{"formula": "monoclinic HfO2", "sg": "P21/c", "case": "Lu on Hf's site next to Ta on Hf's site, charge +1, spin 1/2, about C1 symmetry, nucleus: Hf with 7 O at 2.06 to 2.18 Å, 2.16 Å from the atom with the most spin", "xc": "HSE06 hybrid DFT", "remark": "the isotropic part lacks core polarization", "isotropic ¹⁷⁷Hf hyperfine coupling a [MHz]": -16.8, "axial ¹⁷⁷Hf hyperfine coupling b (A∥ = a + 2b) [MHz]": -0.72}